| Compound | Space group | Method | Remark | Result |
|---|---|---|---|---|
| CsRb₃P₂Cl₁₀ | Pmm2, no. 25 | PET-MAD-S 1.6 (machine-learned potential) | - | incompressibility 13 GPa |
| C₁₀H₁₂Sb₂O₄ | P1̄, no. 2 | LDA | doubtful: it includes the strain energy of another functional's geometry | formation energy -0.23 eV atom⁻¹ |